Simulation summary

amorphous SiO2 film surface with an areal OH density of 4.1/nm², (dimethylamino)dimethyl(3,3,3-trifluoropropyl)silane adsorbed, 1.45 nm² of surface per supercell by HSE06-D3(BJ)//r²SCAN+rVV10 (remark: not checked against measurements; one patch of a glass that a learned potential made; the slab has a lower form) -> molecular adsorption energy (negative if bound) -1.23 eV